DFT results

[DFT (r2SCAN)] GeSi3 (space group R3m), neutral Si vacancy (next to 3 Ge and 1 Si), under +1% of biaxial strain in the (0001) plane ({111} on the underlying cubic axes), 52-atom cell (remark: doubtful): net spin moment of the cell = 0.500 μB, largest spin moment on one atom = 0.043 μB
[r2SCAN+D3(BJ)] cadmium chloride (CdCl₂) (space group P4̄m2, #115), nanosheet, 3 layers: electron affinity = 4.41 eV
[DFT (PBE)] Mo₃B (space group Cmcm, #63), nitrogen dopant on a boron site (N_B), 1 in 6: density of states within about 0.4 eV of the Fermi level = 0.671 states/eV per atom
[hybrid DFT (HSE06)] gallium(II) sulfide (GaS), nanosheet: electron affinity = 3.53 eV